Simulation summary

At the mBEEF level, a 2D slab of boron monoselenide shows an E_vac − E_CBM of 2.9 eV. According to HSE06, Ba₂BiH₂Mg₂Sb (space group No. 99) (1 + 1 superlattice) has a hole effective mass (harmonic mean over directions) of 0.335 m0. At the r²SCAN level, Pb₃SSeSnTe₂ (space group No. 8) (1 + 1 superlattice) (remark: doubtful) shows a hole effective mass (harmonic mean over directions) of 0.170 m0. According to r²SCAN, Nb6GeSb (space group Pm-3) (1 + 1 superlattice) has a density of 8.787 g cm⁻³, a mean nearest-neighbour distance of 2.658 angstrom, a unit-cell parameter a of 5.218 angstrom, a mean nearest-neighbour (NN) distance of germanium for a coordination number of 12 of 2.909 angstrom and a mean nearest-neighbour (NN) distance of antimony for a coordination number of 12 of 2.926 angstrom. According to HISS, ordered Sr₀.₅Ca₀.₅GeO₃ (space group No. 123) (1 + 1 superlattice) has an effective mass of electrons of 0.25 m0. According to r²SCAN+D3(BJ), AuGeLa₂SiZn (space group No. 187) (1 + 1 superlattice) (remark: doubtful: it includes the strain energy of another functional's geometry) has a ΔHf of -0.9 eV atom⁻¹. According to RPA@PBEsol, Co2LiGe (space group Fm-3m) (remark: doubtful: it includes the strain energy of another functional's geometry) has a ΔHf of -0.2 eV atom⁻¹. At the HSE06 level, O₄SnZr (space group No. 59) (2 + 2 superlattice) shows a volume of 11 Å³/atom. According to GGA-PBEsol, CoCuGaRu (space group No. 99) has a ΔHf of 0.0 eV atom⁻¹. According to PET-OMat-S (machine-learned potential), CaCe3Se2S2 (space group Cmmm) (1 + 1 superlattice) has a bulk modulus B0 of 61 GPa. At the LDA level, Pb₂PtYb (space group No. 123) shows an average DOS within approximately ±0.4 eV of the Fermi level of 2.397 states/eV per atom. At the r²SCAN level, CuMoTi (space group No. 129) shows a volume of 14 Å³/atom.